Computed values

At the r2SCAN+rVV10 shifted to the HSE06 gap level, Rb2PbSnBi2 (P3m1) shows a refractive index at long wavelengths of 3.93, an electronic permittivity of 15.4, a refractive index at 589 nm of 3.83, a birefringence at long wavelengths of 0.623, a birefringence at 589 nm of 1.228 and an onset of direct absorption at 1 per μm of 0.37 eV.
According to r2SCAN shifted to the HSE06 gap, monoclinic HfCu2TeSe2 (C2/m) has a refractive index at long wavelengths of 3.23, an electronic permittivity of 10.4, a refractive index at 589 nm of 3.88, a birefringence at long wavelengths of 0.162, a birefringence at 589 nm of 0.545 and an onset of direct absorption at 1 per μm of 1.22 eV.